[r2SCAN+rVV10] Ge4Ta3Ti3 (Amm2): mean density of states in a window of roughly ±0.4 eV centred on EF = 0.360 states/eV per atom
[HISS] MgRhRuSi (F-43m), Ge substituting for Si, 1 in 8: mean density of states in a window of roughly ±0.4 eV centred on EF = 0.200 states/eV per atom
[DFT (PBEsol)] Ba8Au2AgP (P2/m): mean density of states in a window of roughly ±0.4 eV centred on EF = 0.886 states/eV per atom
[DFT (PBEsol)] MoTa2 (P-3m1): mean density of states in a window of roughly ±0.4 eV centred on EF = 0.960 states/eV per atom
[DFT (PBEsol)] CoCu16Ru (C2/m): mean density of states in a window of roughly ±0.4 eV centred on EF = 0.683 states/eV per atom, degree of spin polarisation around EF = -29.67 %, highest Γ-point phonon frequency of the simulation cell = 272.0 cm^-1, maximum spin magnetic moment on a single atom = 1.373 Bohr magnetons, E_mix (ref. CoCu8 and RuCu8, both I4/mmm) = -1.087 meV atom⁻¹
[r2SCAN+SOC] IrSiTa (P2_1/m), Zn substituting for Si (next to 5 Ir and 4 Ta), 1 in 12: mean density of states in a window of roughly ±0.4 eV centred on EF = 0.388 states/eV per atom
[DFT (PBEsol)] AuCu5Zn2 (Pbam), Pt substituting for Au, 1 in 4: mean density of states in a window of roughly ±0.4 eV centred on EF = 0.293 states/eV per atom
[DFT-LDA] Ag4Sc (I4/m), Pb substituting for Ag, 25% Pb (remark: doubtful: the average over energy may be far from the value at the Fermi level itself, and can even change the other way): mean density of states in a window of roughly ±0.4 eV centred on EF = 0.460 states/eV per atom